Calculated properties

At the PBEsol level, an isolated Zn adatom on Hf(0001) shows a nearest-neighbor Hf distance at the lowest-energy site of 2.77 Å, a perpendicular height over the clean surface's highest atom, in the most favorable site of 2.03 Å, an absolute Hirshfeld spin moment of the adatom at its most stable site of 0.00 μB and an E_hcp − E_fcc of -0.137 eV.